Within DFT (r2SCAN), Ru-99 Mossbauer data on Hf6 Ru1 Sn2 (P-62m) is found to have an isomer shift against Ru metal (Ru) of 0.22 mm/s, a quadrupole coupling (Ru) of 1.38 mm/s, a field gradient Vzz (Ru) of 17.8 ×10²¹ V/m² and a field gradient's asymmetry (Ru) of 0.00.

Within r2SCAN+rVV10, CsBiGeS4 (P21/c) is found to have a formation energy of -0.8 eV per atom.